According to scalar-relativistic r²SCAN, the Fe + Rb system (two neutral atoms in free space) (lowest electronic state found, the interaction energy over the bare nuclei's repulsion) (remark: not checked against measurements) has a Coulomb screening function at an internuclear distance of 0.6 Å of 0.0383, a Coulomb screening function at an internuclear distance of 0.7 Å of 0.0263, a Coulomb screening function at an internuclear distance of 0.8 Å of 0.0175, a Coulomb screening function at an internuclear distance of 0.9 Å of 0.0116, a Coulomb screening function at an internuclear distance of 1 Å of 0.00800 and a Coulomb screening function at an internuclear distance of 1.1 Å of 0.00554.
According to scalar-relativistic r²SCAN, the Al + In system (two neutral atoms in free space) (lowest electronic state found, the interaction energy over the bare nuclei's repulsion) (remark: not checked against measurements) has a Coulomb screening function at an internuclear distance of 0.5 Å of 0.0655, a Coulomb screening function at an internuclear distance of 0.6 Å of 0.0453, a Coulomb screening function at an internuclear distance of 0.7 Å of 0.0328, a Coulomb screening function at an internuclear distance of 0.8 Å of 0.0239, a Coulomb screening function at an internuclear distance of 0.9 Å of 0.0167 and a Coulomb screening function at an internuclear distance of 1 Å of 0.0116.
At the scalar-relativistic r²SCAN level, the Xe + Hg system (two neutral atoms in free space) (lowest electronic state found, the interaction energy over the bare nuclei's repulsion) (remark: not checked against measurements) shows a Coulomb screening function at an internuclear distance of 0.4 Å of 0.0587, a Coulomb screening function at an internuclear distance of 0.45 Å of 0.0463, a Coulomb screening function at an internuclear distance of 0.5 Å of 0.0374, a Coulomb screening function at an internuclear distance of 0.6 Å of 0.0252, a Coulomb screening function at an internuclear distance of 0.7 Å of 0.0171 and a Coulomb screening function at an internuclear distance of 0.8 Å of 0.0119.
At the scalar-relativistic r²SCAN level, the Li + V system (two neutral atoms in free space) (lowest electronic state found, the interaction energy over the bare nuclei's repulsion) (remark: not checked against measurements; r2SCAN's free V atom has a configuration that isn't the lowest in CCSD(T)) shows a Coulomb screening function at an internuclear distance of 1.8 Å of 0.000996, a Coulomb screening function at an internuclear distance of 2 Å of -0.000359 and a Coulomb screening function at an internuclear distance of 2.2 Å of -0.00128.
At the scalar-relativistic r²SCAN level, the N + Tl system (two neutral atoms in free space) (lowest electronic state found, the interaction energy over the bare nuclei's repulsion) (remark: not checked against measurements) shows a Coulomb screening function at an internuclear distance of 0.2 Å of 0.218, a Coulomb screening function at an internuclear distance of 0.25 Å of 0.170, a Coulomb screening function at an internuclear distance of 0.3 Å of 0.133, a Coulomb screening function at an internuclear distance of 0.35 Å of 0.104, a Coulomb screening function at an internuclear distance of 0.4 Å of 0.0834 and a Coulomb screening function at an internuclear distance of 0.45 Å of 0.0676.
According to scalar-relativistic r²SCAN, the Ga + Sr system (two neutral atoms in free space) (lowest electronic state found, the interaction energy over the bare nuclei's repulsion) (remark: not checked against measurements) has a Coulomb screening function at an internuclear distance of 2 Å of 0.000380, a Coulomb screening function at an internuclear distance of 2.2 Å of 0.000147, a Coulomb screening function at an internuclear distance of 2.4 Å of 3.82e-06 and a Coulomb screening function at an internuclear distance of 2.6 Å of -7.42e-05.
At the scalar-relativistic r²SCAN level, the F + Au system (two neutral atoms in free space) (lowest electronic state found, the interaction energy over the bare nuclei's repulsion) (remark: not checked against measurements) shows a Coulomb screening function at an internuclear distance of 1.2 Å of 0.00275, a Coulomb screening function at an internuclear distance of 1.3 Å of 0.00152, a Coulomb screening function at an internuclear distance of 1.4 Å of 0.000696, a Coulomb screening function at an internuclear distance of 1.5 Å of 0.000152, a Coulomb screening function at an internuclear distance of 1.6 Å of -0.000194 and a Coulomb screening function at an internuclear distance of 1.8 Å of -0.000527.
At the scalar-relativistic r²SCAN level, an isolated pair of neutral Sc and Hg atoms (lowest electronic state found, the interaction energy over the bare nuclei's repulsion) (remark: not checked against measurements) shows a Coulomb screening function at an internuclear distance of 0.3 Å of 0.118, a Coulomb screening function at an internuclear distance of 0.35 Å of 0.0922, a Coulomb screening function at an internuclear distance of 0.4 Å of 0.0725, a Coulomb screening function at an internuclear distance of 0.45 Å of 0.0576, a Coulomb screening function at an internuclear distance of 0.5 Å of 0.0465 and a Coulomb screening function at an internuclear distance of 0.6 Å of 0.0314.
According to scalar-relativistic r²SCAN, the Al + K system (two neutral atoms in free space) (lowest electronic state found, the interaction energy over the bare nuclei's repulsion) (remark: not checked against measurements) has a Coulomb screening function at an internuclear distance of 0.4 Å of 0.131, a Coulomb screening function at an internuclear distance of 0.45 Å of 0.107, a Coulomb screening function at an internuclear distance of 0.5 Å of 0.0877, a Coulomb screening function at an internuclear distance of 0.6 Å of 0.0617, a Coulomb screening function at an internuclear distance of 0.7 Å of 0.0460 and a Coulomb screening function at an internuclear distance of 0.8 Å of 0.0359.
At the scalar-relativistic r²SCAN level, the Rh + Re system (two neutral atoms in free space) (lowest electronic state found, the interaction energy over the bare nuclei's repulsion) (remark: not checked against measurements) shows a Coulomb screening function at an internuclear distance of 0.9 Å of 0.00723 and a Coulomb screening function at an internuclear distance of 1 Å of 0.00478.
According to scalar-relativistic r²SCAN, an isolated pair of neutral Mo and Pt atoms (lowest electronic state found, the interaction energy over the bare nuclei's repulsion) (remark: not checked against measurements) has a Coulomb screening function at an internuclear distance of 0.8 Å of 0.0116, a Coulomb screening function at an internuclear distance of 0.9 Å of 0.00774 and a Coulomb screening function at an internuclear distance of 1 Å of 0.00518.
According to scalar-relativistic r²SCAN, the Mg + Sr system (two neutral atoms in free space) (lowest electronic state found, the interaction energy over the bare nuclei's repulsion) (remark: not checked against measurements) has a Coulomb screening function at an internuclear distance of 1.1 Å of 0.0117, a Coulomb screening function at an internuclear distance of 1.2 Å of 0.00910, a Coulomb screening function at an internuclear distance of 1.3 Å of 0.00699, a Coulomb screening function at an internuclear distance of 1.4 Å of 0.00537, a Coulomb screening function at an internuclear distance of 1.5 Å of 0.00415 and a Coulomb screening function at an internuclear distance of 1.6 Å of 0.00326.
At the scalar-relativistic r²SCAN level, the Ti + Y system (two neutral atoms in free space) (lowest electronic state found, the interaction energy over the bare nuclei's repulsion) (remark: not checked against measurements) shows a Coulomb screening function at an internuclear distance of 0.25 Å of 0.183, a Coulomb screening function at an internuclear distance of 0.3 Å of 0.145, a Coulomb screening function at an internuclear distance of 0.35 Å of 0.116, a Coulomb screening function at an internuclear distance of 0.4 Å of 0.0913, a Coulomb screening function at an internuclear distance of 0.45 Å of 0.0731 and a Coulomb screening function at an internuclear distance of 0.5 Å of 0.0598.
At the scalar-relativistic r²SCAN level, the Rh + Ir system (two neutral atoms in free space) (lowest electronic state found, the interaction energy over the bare nuclei's repulsion) (remark: not checked against measurements; lacks spin-orbit coupling, which matters here) shows a Coulomb screening function at an internuclear distance of 1.1 Å of 0.00325, a Coulomb screening function at an internuclear distance of 1.2 Å of 0.00214, a Coulomb screening function at an internuclear distance of 1.3 Å of 0.00138, a Coulomb screening function at an internuclear distance of 1.4 Å of 0.000874, a Coulomb screening function at an internuclear distance of 1.5 Å of 0.000520 and a Coulomb screening function at an internuclear distance of 1.6 Å of 0.000282.
According to scalar-relativistic r²SCAN, an isolated pair of neutral Mg and Mn atoms (lowest electronic state found, the interaction energy over the bare nuclei's repulsion) (remark: not checked against measurements) has a Coulomb screening function at an internuclear distance of 2.8 Å of -8.49e-06 and a Coulomb screening function at an internuclear distance of 3 Å of -9.14e-05.
At the scalar-relativistic r²SCAN level, an isolated pair of neutral Tc and Pt atoms (lowest electronic state found, the interaction energy over the bare nuclei's repulsion) (remark: not checked against measurements; r2SCAN's free Tc atom has a configuration that isn't the lowest in CCSD(T); lacks spin-orbit coupling, which matters here) shows a Coulomb screening function at an internuclear distance of 1.1 Å of 0.00341, a Coulomb screening function at an internuclear distance of 1.2 Å of 0.00227, a Coulomb screening function at an internuclear distance of 1.3 Å of 0.00148, a Coulomb screening function at an internuclear distance of 1.4 Å of 0.000940, a Coulomb screening function at an internuclear distance of 1.5 Å of 0.000578 and a Coulomb screening function at an internuclear distance of 1.6 Å of 0.000337.
At the scalar-relativistic r²SCAN level, the He + Zn system (two neutral atoms in free space) (lowest electronic state found, the interaction energy over the bare nuclei's repulsion) (remark: not checked against measurements) shows a Coulomb screening function at an internuclear distance of 2 Å of 0.00145, a Coulomb screening function at an internuclear distance of 2.2 Å of 0.000969, a Coulomb screening function at an internuclear distance of 2.4 Å of 0.000641, a Coulomb screening function at an internuclear distance of 2.6 Å of 0.000420, a Coulomb screening function at an internuclear distance of 2.8 Å of 0.000274 and a Coulomb screening function at an internuclear distance of 3 Å of 0.000179.
According to scalar-relativistic r²SCAN, an isolated pair of neutral Ga and Y atoms (lowest electronic state found, the interaction energy over the bare nuclei's repulsion) (remark: not checked against measurements) has a Coulomb screening function at an internuclear distance of 0.3 Å of 0.134, a Coulomb screening function at an internuclear distance of 0.35 Å of 0.105, a Coulomb screening function at an internuclear distance of 0.4 Å of 0.0840, a Coulomb screening function at an internuclear distance of 0.45 Å of 0.0673, a Coulomb screening function at an internuclear distance of 0.5 Å of 0.0549 and a Coulomb screening function at an internuclear distance of 0.6 Å of 0.0367.
According to scalar-relativistic r²SCAN, the Ti + Co system (two neutral atoms in free space) (lowest electronic state found, the interaction energy over the bare nuclei's repulsion) (remark: not checked against measurements) has a Coulomb screening function at an internuclear distance of 0.5 Å of 0.0622, a Coulomb screening function at an internuclear distance of 0.6 Å of 0.0376 and a Coulomb screening function at an internuclear distance of 0.7 Å of 0.0232.
According to scalar-relativistic r²SCAN, an isolated pair of neutral Kr and In atoms (lowest electronic state found, the interaction energy over the bare nuclei's repulsion) (remark: not checked against measurements) has a Coulomb screening function at an internuclear distance of 2.2 Å of 0.000236, a Coulomb screening function at an internuclear distance of 2.4 Å of 0.000128, a Coulomb screening function at an internuclear distance of 2.6 Å of 6.74e-05, a Coulomb screening function at an internuclear distance of 2.8 Å of 3.3e-05, a Coulomb screening function at an internuclear distance of 3 Å of 1.4e-05 and a Coulomb screening function at an internuclear distance of 3.25 Å of 2.36e-06.
At the scalar-relativistic r²SCAN level, the Li + Ne system (two neutral atoms in free space) (lowest electronic state found, the interaction energy over the bare nuclei's repulsion) (remark: not checked against measurements) shows a Coulomb screening function at an internuclear distance of 0.25 Å of 0.280, a Coulomb screening function at an internuclear distance of 0.3 Å of 0.227, a Coulomb screening function at an internuclear distance of 0.35 Å of 0.189, a Coulomb screening function at an internuclear distance of 0.4 Å of 0.162, a Coulomb screening function at an internuclear distance of 0.45 Å of 0.144 and a Coulomb screening function at an internuclear distance of 0.5 Å of 0.129.
At the scalar-relativistic r²SCAN level, the Ca + Tl system (two neutral atoms in free space) (lowest electronic state found, the interaction energy over the bare nuclei's repulsion) (remark: not checked against measurements; lacks spin-orbit coupling, which matters here) shows a Coulomb screening function at an internuclear distance of 2.8 Å of -6.15e-05.
At the scalar-relativistic r²SCAN level, the Ag + Bi system (two neutral atoms in free space) (lowest electronic state found, the interaction energy over the bare nuclei's repulsion) (remark: not checked against measurements) shows a Coulomb screening function at an internuclear distance of 0.4 Å of 0.0611, a Coulomb screening function at an internuclear distance of 0.45 Å of 0.0482, a Coulomb screening function at an internuclear distance of 0.5 Å of 0.0388, a Coulomb screening function at an internuclear distance of 0.6 Å of 0.0262, a Coulomb screening function at an internuclear distance of 0.7 Å of 0.0178 and a Coulomb screening function at an internuclear distance of 0.8 Å of 0.0121.
At the scalar-relativistic r²SCAN level, the Sn + Ta system (two neutral atoms in free space) (lowest electronic state found, the interaction energy over the bare nuclei's repulsion) (remark: not checked against measurements) shows a Coulomb screening function at an internuclear distance of 0.9 Å of 0.00749 and a Coulomb screening function at an internuclear distance of 1 Å of 0.00527.